First-principles data

formula & space group & functional & volume per atom [Å^3/atom] \\
\hline
Ca2MgAsN & P21/m & r²SCAN & 20.1 \\